DFT results

PBEsol predicts that TaKO3 in Pm-3m (initial space group: Pm-3m) has a bulk modulus of 204 GPa. Measurements on it find a bulk modulus of 230 GPa.
PBEsol predicts that AlZnMg2 in P63/mmc (remark: doubtful) has a density of states within about 0.2 eV of the Fermi level of 0.333 states/eV per atom.
HSE06 predicts that ordered TaGa0.75Al0.25 in Pmm2 (uniaxially strained by +1.5% along [001]) has a density of states within about 0.2 eV of the Fermi level of 0.199 states/eV per atom, an energy relative to the unstrained cell of 2.661 meV/atom and a uniaxial stress, positive in tension of 3.467 GPa.
PBEsol gives ScAs in P63/mmc (keeping the ScSb lattice) a density of states within about 0.2 eV of the Fermi level of 0.191 states/eV per atom, a mean Fermi velocity of 4.098 10⁵ m/s, a shear modulus (Hill average) of 35.67 GPa, a Young's modulus (Hill average) of 80.21 GPa, an elastic constant C11 of 78.63 GPa and an elastic constant C12 of 13.98 GPa.